Calculated properties

Formula  Space group  System  Theory  Result
Sc4InAl2N7  R3m  -  PET-MAD-S 1.6 (machine-learned potential)  lowest zone-center optical phonon frequency (negative if imaginary) 88.37 1/cm; average lattice thermal conductivity at 300 K 10.27 W m-1 K-1; κ_lat ⊥ c at 300 K 11.86 W m-1 K-1; c-axis phonon thermal conductivity κ_ph at T = 300 K 7.102 W m-1 K-1; average lattice thermal conductivity of the isotopically pure crystal at 300 K 10.28 W m-1 K-1
Bi2GaO4F  C2/m  -  SevenNet-0 (machine-learned potential)  lowest zone-center optical phonon frequency (negative if imaginary) 41.40 1/cm
Rb2H2S  C2/c  -  SevenNet-l3i5+D3(BJ) (machine-learned potential)  lowest zone-center optical phonon frequency (negative if imaginary) -189.3 1/cm
In3BPSb3  R3m  -  r²SCAN  lowest zone-center optical phonon frequency (negative if imaginary) 31.37 1/cm
AgC2N3  Pnma  -1% (001) biaxial strain  PBEsol  lowest zone-center optical phonon frequency (negative if imaginary) -38.06 1/cm; direction-averaged optical dielectric constant 3.706; static refractive index n(0) averaged over directions 1.925
ZrPt4Sn  F-43m  -  HSE06  lowest zone-center optical phonon frequency (negative if imaginary) -80.13 1/cm
CsRb2ScP2O8  P-3m1  -  r²SCAN  lowest zone-center optical phonon frequency (negative if imaginary) 43.68 1/cm
BaAl2GaSi  I4mm  -  HSE06  lowest zone-center optical phonon frequency (negative if imaginary) 109.7 1/cm
Cs2O8IBr  I-4m2  biaxially strained by +1.5% in the (001) plane, cell otherwise fixed  PBEsol  lowest zone-center optical phonon frequency (negative if imaginary) -37.38 1/cm; direction-averaged optical dielectric constant 2.547; static refractive index n(0) averaged over directions 1.596; Δn (n_e − n_o) -0.009
NbRh  P4/mmm  +2.4% [100]/[001] shear strain  HSE06  lowest zone-center optical phonon frequency (negative if imaginary) 155.2 1/cm
Li2BiSbSe4  P2/m  -  SevenNet-0 (machine-learned potential)  lowest zone-center optical phonon frequency (negative if imaginary) -38.16 1/cm
SrSc2TiO6  P-3m1  -  LDA  lowest zone-center optical phonon frequency (negative if imaginary) -200.6 1/cm
TiMoGe  P4/nmm  -  PET-OMAD-S (machine-learned potential)  lowest zone-center optical phonon frequency (negative if imaginary) 94.01 1/cm
Cs4H4TeS3  Cm  -  PBEsol  lowest zone-center optical phonon frequency (negative if imaginary) 21.19 1/cm; direction-averaged optical dielectric constant 4.366; static refractive index n(0) averaged over directions 2.090
CaGa2O4  P2_1  -  SevenNet-0+D3(BJ) (machine-learned potential)  lowest zone-center optical phonon frequency (negative if imaginary) 69.12 1/cm
Cd2ZrO4  Imma  lattice fixed to that of Mg2ZrO4  r2SCAN+D3(BJ)  lowest zone-center optical phonon frequency (negative if imaginary) -79.00 1/cm; direction-averaged optical dielectric constant 4.336; static refractive index n(0) averaged over directions 2.082
InGa5P5Sb  P3m1  +1.2% (0001) biaxial strain  r²SCAN  lowest zone-center optical phonon frequency (negative if imaginary) 38.25 1/cm
TaSi  I41md  -  HSE12s  lowest zone-center optical phonon frequency (negative if imaginary) 98.92 1/cm
SrCaPd2Ga2  P-3m1  on the lattice of SrCaAu2Ga2  MACE-MPA-0 (machine-learned potential)  lowest zone-center optical phonon frequency (negative if imaginary) 58.56 1/cm
CdMg3S2Te2  Pm  +0.75% (001) biaxial strain  PBEsol  lowest zone-center optical phonon frequency (negative if imaginary) 38.39 1/cm
WAl  Fd-3m  -  HSE12  lowest zone-center optical phonon frequency (negative if imaginary) 153.6 1/cm
LiI  P-3m1  -  LDA  lowest zone-center optical phonon frequency (negative if imaginary) 46.69 1/cm
SiC  Imm2  at a pressure of 8 GPa  GFN1-xTB (tight binding)  lowest zone-center optical phonon frequency (negative if imaginary) 290.3 1/cm
1T-HfS2  P-3m1  -  rev-vdW-DF2  lowest zone-center optical phonon frequency (negative if imaginary) 148.1 1/cm; average lattice thermal conductivity at 300 K 12.47 W m-1 K-1; κ_lat ⊥ c at 300 K 17.22 W m-1 K-1; c-axis phonon thermal conductivity κ_ph at T = 300 K 2.981 W m-1 K-1; average lattice thermal conductivity of the isotopically pure crystal at 300 K 12.56 W m-1 K-1
Cd2HgSeTe2  Cm  +2.25% [001]/[010] shear strain  PBEsol  lowest zone-center optical phonon frequency (negative if imaginary) 26.79 1/cm
MgZn4Se5  I-4m2  -3% (001) biaxial strain  r²SCAN  lowest zone-center optical phonon frequency (negative if imaginary) 46.31 1/cm; direction-averaged optical dielectric constant 5.905; static refractive index n(0) averaged over directions 2.430; Δn (n_e − n_o) 0.018
Y2InSbO7  Ama2  on the lattice of Y2InBiO7  PBEsol  lowest zone-center optical phonon frequency (negative if imaginary) 72.80 1/cm; direction-averaged optical dielectric constant 4.534; static refractive index n(0) averaged over directions 2.129
ZrSe3  P2_1/m  -1.5% (001) biaxial strain  rVV10  lowest zone-center optical phonon frequency (negative if imaginary) 38.37 1/cm
Al2S2IBr  Cm  -  r2SCAN+D3(BJ)  lowest zone-center optical phonon frequency (negative if imaginary) 38.84 1/cm
MgLa2SnO6  R-3  -  PBEsol  lowest zone-center optical phonon frequency (negative if imaginary) -51.06 1/cm; direction-averaged optical dielectric constant 4.682; static refractive index n(0) averaged over directions 2.164; Δn (n_e − n_o) -0.082
Ta3W3N4  P4mm  -  PET-OMat-S (machine-learned potential)  lowest zone-center optical phonon frequency (negative if imaginary) 66.75 1/cm
Sr2ScNbO6  R-3  -  SevenNet-l3i5 (machine-learned potential)  lowest zone-center optical phonon frequency (negative if imaginary) -31.13 1/cm